DFT results

r2SCAN+rVV10 gives one silver atom on an unsupported, defect-free monolayer of 1T-HfS2 (where it lands) (remark: the spin state depends on the k-mesh) a Hirshfeld magnetic moment of Ag of 0.00 μ_B and a total spin moment of the cell of 1 μ_B.